amorphous HfO₂ film surface with an areal OH density of 6.7/nm², HfCl4 adsorbed on a full inhibitor layer of 1,2-ethanedithiol (bound by ethanedithiol + OH* → C2H5S2* + H2O; 3.3 per nm²), less one molecule per cell,, 1.19 nm² cell / ωB97M-V//r²SCAN+rVV10 (remark: not checked against measurements; one patch of a glass that a learned potential made) / ΔE_ads for the molecularly adsorbed state (negative = stable): -1.55 eV
bare W(110), reaction [C6H6N]* + Si(OH)(OtBu)3 → OH* + [C6H6N]Si(OtBu)3* (Si(OH)(OtBu)3 = tris(tert-butoxy)(hydroxy)silane) at a full inhibitor layer of aniline (bound by aniline → C6H6N* + ½ H2; 2.7 per nm²), 1.48 nm² cell, gas at 10 Pa / transition-state theory on r²SCAN+rVV10 (remark: not checked against measurements; an unconfirmed saddle; the product can fall back, so it assumes a further step that takes 1 s; with estimated vibrations) / common logarithm of the net per-site reaction rate in s⁻¹ at 150 °C, competition from other reactions ignored: -8.2 / common logarithm of the net per-site reaction rate in s⁻¹ at 250 °C, competition from other reactions ignored: -9.4 / common logarithm of the net per-site reaction rate in s⁻¹ at 350 °C, competition from other reactions ignored: -10.6
clean TiN(100), H2O adsorbed on a full inhibitor layer of trimethoxy(propyl)silane (bound by Si(nPr)(OMe)3 → SiC5H13O2* + CH3O*; 1.7 per nm²), 1.78 nm² cell, gas at 10 Pa / transition-state theory on r²SCAN+rVV10 (remark: this method missed its lab check on layers' densities and losses) / common logarithm of the fraction of sites occupied by the intact molecule at equilibrium at 250 °C, disregarding reactions: -6.2
amorphous SiO2 with 4.1 OH per nm², reaction O-H* + Cu(hfac)2 → O-Cu(hfac)* + Hhfac (Cu(hfac)2 = bis(hexafluoroacetylacetonato)copper) at a full inhibitor layer of (dimethylamino)trimethylsilane (bound by SiMe3(NMe2) + H* → SiC3H9* + C2H7N; 2.8 per nm²), 1.45 nm² cell, gas at 10 Pa / transition-state theory on HSE06-D3(BJ)//r²SCAN+rVV10 (remark: not checked against measurements; crowded by its periodic images; one patch of a glass that a learned potential made; the slab has a lower form; with estimated vibrations) / common logarithm of the net per-site reaction rate in s⁻¹ at 150 °C, competition from other reactions ignored: -22.0 / common logarithm of the net per-site reaction rate in s⁻¹ at 250 °C, competition from other reactions ignored: -18.4 / common logarithm of the net per-site reaction rate in s⁻¹ at 350 °C, competition from other reactions ignored: -15.9
Cu(111) (clean surface), reaction Ru(tmm)(CO)3 → Ru(tmm)(CO)2* + CO* (Ru(tmm)(CO)3 = tricarbonyl(trimethylenemethane)ruthenium) at a full inhibitor layer of benzenethiol (bound by PhSH → C6H5S* + ½ H2; 5.4 per nm²), 1.48 nm² cell, gas at 10 Pa / transition-state theory on optB88-vdW//r²SCAN+rVV10 (remark: not checked against measurements; a surface atom is drawn up, over an unknown barrier; from a constrained structure, not a true saddle; with estimated vibrations) / common logarithm of the forward reaction rate coefficient (per second, from the adsorbed state) at 250 °C: -13.3 / log10 γ (γ = reaction probability per collision) at 250 °C: -26.7
OH-terminated wurtzite ZnO(0001) with a bridging hydroxyl density of 5.6 nm⁻², reaction [C4H9S]* + HfCl4 → Cl* + [C4H9S]HfCl3 at a full inhibitor layer of butanethiol (bound by BuSH + OH* → C4H9S* + H2O; 5.5 per nm²), less one molecule per cell,, 1.44 nm² cell, gas at 10 Pa / transition-state theory on r²SCAN+rVV10 (remark: not checked against measurements; no saddle was found; other bonds change too; the adsorbed product is only the whole precursor, with a bridging ligand; the polar slab has an unscreened field; the products lie above the transition state; with estimated vibrations) / common logarithm of the net per-site reaction rate in s⁻¹ at 150 °C, competition from other reactions ignored: -8.9 / common logarithm of the net per-site reaction rate in s⁻¹ at 250 °C, competition from other reactions ignored: -6.1 / common logarithm of the net per-site reaction rate in s⁻¹ at 350 °C, competition from other reactions ignored: -4.1
Ru(0001) (clean surface), reaction Ir(MeCp)(chd) → C12H14Ir* + H* (by C-H scission; Ir(MeCp)(chd) = (1,3-cyclohexadiene)(methylcyclopentadienyl)iridium), 1.01 nm² cell / rev-vdW-DF2//r²SCAN+rVV10 (remark: r2SCAN+rVV10 missed its lab check on barriers; a higher saddle may lie on the way; crowded by its periodic images; the adsorbed molecule has a nearly broken bond) / activation energy from the adsorbed state: 0.98 eV
amorphous Si₃N₄ with 4.3 NH₂ and 4.3 NH per 100 Å² of surface, tetrakis(dimethylamido)hafnium adsorbed on a full inhibitor layer of 1,2-ethanedithiol (bound by ethanedithiol + NH2* → C2H5S2* + NH3; 3.4 per nm²), 1.16 nm² cell / r²SCAN+rVV10 (remark: one patch of a glass that a learned potential made; the reference layer relaxed to a lower form; the slab has a lower form) / closest Hf···S contact, Hf of the molecule to S of an inhibitor: 3.00 angstrom / Δz of the precursor's Hf from the undisturbed layer's top heavy atom, positive above it: 2.6 angstrom / net QTAIM (Bader) charge of the adsorbed species: -0.03 e
wurtzite CoO(0001) with 5.7 bridging OH per nm² (a model of cobalt's native oxide), reaction C4H9O3P* + H* + H2O → BuPO3H2 + OH* at a full inhibitor layer of butylphosphonic acid (bound by BuPO3H2 → PC4H10O3* + H*; 2.8 per nm²), 1.40 nm² cell / HSE06-D3(BJ)//r²SCAN+rVV10 (remark: r2SCAN+rVV10 missed its lab check on layers' densities and losses; a higher saddle may lie on the way; an unconfirmed saddle; includes a rearrangement of the surface) / activation energy from the adsorbed state: 1.22 eV
amorphous Al₂O₃ film surface with an areal OH density of 7.2/nm², reaction [C6H6N]* + ZnEt2 → Et* + [C6H6N]ZnEt (ZnEt2 = diethylzinc) at a full inhibitor layer of aniline (bound by aniline + OH* → C6H6N* + H2O; 4.5 per nm²), 1.11 nm² cell / r²SCAN+rVV10 (remark: not checked against measurements; a higher saddle may lie on the way; one patch of a glass that a learned potential made; the slab has a lower form) / saddle-point energy relative to the isolated reactants: 2.03 eV / activation energy from the adsorbed state: 2.53 eV
a-MoO₃ surface (4.1 OH nm⁻²) representing the native oxide of molybdenum, reaction O-[C3H9Si]* + MoCl5 → O-MoCl4* + [C3H9Si]Cl at a full inhibitor layer of (dimethylamino)trimethylsilane (bound by SiMe3(NMe2) + H* → SiC3H9* + C2H7N; 2.7 per nm²), less one molecule per cell,, 1.46 nm² cell / optB88-vdW//r²SCAN+rVV10 (remark: not checked against measurements; a product has no bond to the surface, and might desorb; a surface atom is drawn up, over an unknown barrier; its electronic state is in doubt; may be too low, as electrons probably enter the slab's coarsely sampled conduction band; one patch of a glass that a learned potential made; other bonds change too) / reaction energy from the separated reactants to the adsorbed products: -0.19 eV / ΔE, separated reactants → separated products: 0.45 eV
Pt(111) (clean surface), tetrakis(dimethylamido)hafnium adsorbed on a full inhibitor layer of butanal (bound by butanal → C4H7O* + ½ H2; 5.4 per nm²), 1.67 nm² cell / transition-state theory on optB88-vdW//r²SCAN+rVV10 (remark: not checked against measurements; the reference layer relaxed to a lower form; with estimated vibrations) / base-10 logarithm of the rate constant for desorption of the intact molecule in s⁻¹ at 150 °C: 10.8 / base-10 logarithm of the rate constant for desorption of the intact molecule in s⁻¹ at 250 °C: 12.4